Calculated properties

Sc<sub>3</sub>InAlN<sub>5</sub> (Imm2, No. 44), (010) slab, film thickness 9.0 Å; DFT-HSE06; ionization potential 4.5 eV
PbGeS<sub>3</sub> (P2<sub>1</sub>/c, No. 14), atomically thin sheet, 1 monolayer; DFT (LDA); ionization potential 6.1 eV
lautite (CuAsS) (Pnma, No. 62), (100) slab, film thickness 16.9 Å; DFT (LDA); ionization potential 4.6 eV
pyrite-type SnO2 (Pa-3), (001) surface, 7.7 Å film; RPBE; ionization potential 7.0 eV [observed: SnO2 (P42/mnm): ionisation energy 7.9 eV]
ordered Hf<sub>0.5</sub>Zr<sub>0.5</sub>O<sub>2</sub> (P2<sub>1</sub>/m, No. 11), (010) slab, film thickness 5.4 Å; DFT-PBE (remark: doubtful: the cell's symmetry or starting geometry may have kept it from a lower structure); ionization potential 5.1 eV
pyrite iron diselenide, (001) slab, film thickness 11.4 Å; DFT-r2SCAN (remark: doubtful); ionization potential 5.1 eV
GaAl<sub>3</sub>N<sub>3</sub>P (P3m1, No. 156), (11-20) slab, film thickness 4.9 Å; DFT-PBE; ionization potential 5.1 eV
ordered AlP<sub>0.5</sub>As<sub>0.5</sub> (R3m, No. 160), (11-20) slab, film thickness 9.9 Å; DFT-PBE; ionization potential 5.5 eV
Cu<sub>3</sub>In<sub>2</sub>AlO<sub>6</sub> (C2/m, No. 12), (100) slab, film thickness 7.1 Å; DFT (LDA); ionization potential 5.9 eV
aluminium nitride (AlN), (110) surface slab, ≈11 Å thick, Al → B substitution at the outermost Al sites; DFT-HSE06; ionization potential 7.3 eV
ordered Si<sub>0.5</sub>Ge<sub>0.5</sub> (Pmma, No. 51), (100) slab, d<sub>slab</sub> = 9.9 Å, hydrogen termination; DFT-r2SCAN; ionization potential 4.7 eV
burnt lime (CaO), (001) slab, film thickness 9.6 Å; DFT-PBEsol; ionization potential 4.1 eV
NaYbS<sub>2</sub> (R-3m, No. 166), (11-20) slab, film thickness 3.9 Å; DFT-PBE (remark: 4f levels left out); ionization potential 5.8 eV
CdI2-type MgBr2 (P-3m1), sheet, 4 layers; r2SCAN+D3(BJ); ionization potential 7.7 eV
Zn<sub>6</sub>As<sub>3</sub>BrCl<sub>2</sub> (P31m, No. 157), (10-10) slab, film thickness 18.5 Å; DFT-PBEsol; ionization potential 4.7 eV
β-Cu2HgI4 (I-42m), (101) surface, 16.7 Å film; DFT-PBE; ionization potential 5.3 eV
monoclinic hafnium(IV) oxide (P2<sub>1</sub>/c, No. 14), (010) slab, film thickness 5.2 Å; DFT-PBEsol; ionization potential 3.9 eV
Ga<sub>4</sub>AlP<sub>2</sub>As<sub>3</sub> (R3m, No. 160), (11-20) slab, film thickness 3.9 Å; DFT-PBE; ionization potential 5.3 eV
gallium monoarsenide (GaAs), (110) slab, film thickness 18.3 Å; HSE06@PBE; ionization potential 5.2 eV [observed: ionisation energy 5.5 eV (zinc blende, single crystal, (110) face, cleaved in UHV)]
hexagonal InGaO3 (P63/mmc), (10-10) surface, 8.6 Å film; HSE06@PBE; ionization potential 7.4 eV
Pb<sub>3</sub>S<sub>2</sub>Se (Immm, No. 71), (010) slab, film thickness 9.0 Å; DFT-PBEsol; ionization potential 4.4 eV
1T-stannic selenide (P-3m1, No. 164), atomically thin sheet, 4L; DFT (LDA); ionization potential 5.9 eV
Bi<sub>4</sub>Sb<sub>2</sub>Te<sub>9</sub> (C2/m, No. 12), atomically thin sheet, 2L; r2SCAN+rVV10; ionization potential 5.1 eV
PbSnSeTe (R3m, No. 160), (11-20) slab, film thickness 8.8 Å; DFT-PBE; ionization potential 4.5 eV